DFT results

| crystal | space group | system | method | nucleus-to-nucleus film thickness excluding hydrogen atoms [Å] | minimum interatomic distance excluding H atoms [Å] |
|---|---|---|---|---|---|
| Ge$_{5}$Si | Imm2, no. 44 | (010) slab, 6.0 Å film, hydrogen-capped | DFT-PBE | 3.935 | 2.414 |
| ordered Si$_{0.5}$Ge$_{0.5}$ | R-3m, no. 166 | (0001) slab, 6.4 Å film, hydrogen-capped | DFT-PBEsol | 3.873 | 2.338 |
| Ge | Ia-3 | (110) surface, 7.5 Å film, hydrogen-capped | DFT-PBE | 7.120 | 2.431 |
| SnGeSi | P3m1, no. 156 | (11-20) slab, 4.2 Å film, hydrogen-capped | DFT-PBEsol | 2.179 | 2.386 |